Calculated properties

Mn monomer on bare MgO(100), adsorbed without reacting with the surface | GGA-PBEsol (remark: the same calculation in r2SCAN+rVV10 missed its lab check) | binding energy against the free atom (positive if bound): 1.05 eV
a single Sn adatom on Rh(111), unreacted with the surface | r²SCAN+rVV10 (remark: this method missed its lab check; the slab's magnetism may be an artefact) | binding energy against the free atom (positive if bound): 4.93 eV
a single Re adatom on monolayer h-BN, unreacted with the surface | HSE06+D3(BJ)//r²SCAN+rVV10 (remark: the same calculation in r2SCAN+rVV10 missed its lab check) | binding energy against the free atom (positive if bound): 0.35 eV
a single Re adatom on monolayer WS2, unreacted with the surface | r²SCAN+rVV10 (remark: this method missed its lab check; the intact adatom is only metastable) | binding energy against the free atom (positive if bound): 1.14 eV
single W adatom on hydroxylated monoclinic HfO2(-111), with 2.3 terminal OH and 2.3 bridging OH per nm², adsorbed without reacting with the surface | GGA-PBEsol (remark: the same calculation in r2SCAN+rVV10 missed its lab check; rests on an intact structure that is metastable against reacting with the surface) | binding energy against the free atom (positive if bound): 2.89 eV
single Ti adatom on β-Si3N4(10-10) with 4.5 NH2 and 4.5 NH per nm², adsorbed without reacting with the surface | r²SCAN+rVV10 (remark: this method missed its lab check; may include a change of the surface itself) | binding energy against the free atom (positive if bound): 1.47 eV
adsorbed Mg monomer on clean W2N(001) in the tetragonal β-Mo2N-type phase, adsorbed without reacting with the surface | r²SCAN+rVV10 (remark: this method missed its lab check; the program warned about an electronic state; the slab's magnetism may be an artefact; the surface is metastable, as it has a lower form) | binding energy against the free atom (positive if bound): 2.21 eV
a single Bi adatom on 4H-SiC(0001), with one H on each top Si atom, unreacted with the surface | GGA-PBEsol (remark: the same calculation in r2SCAN+rVV10 missed its lab check; rests on an intact structure that is metastable against reacting with the surface) | binding energy against the free atom (positive if bound): 0.07 eV